First-principles data

Y2NiPdSi [Cm] / HSE06 hybrid DFT (remark: doubtful: it includes the strain energy of another functional's geometry) / mixing energy relative to Y2Ni2Si and Y2Pd2Si in the Immm structure: 0.450 meV atom⁻¹